First-principles data

At the TASK level, an O vacancy with added H near the interface of SiO2 on relaxed Si0.5Ge0.5(001) (0.0 Å into the amorphous SiO2 from interface 1) (remark: one site in one model; one charge is only metastable; the same calculation in HSE06 missed its lab check) shows a transition level above valence band of Si0.5Ge0.5 (0/-1) of -0.08 eV.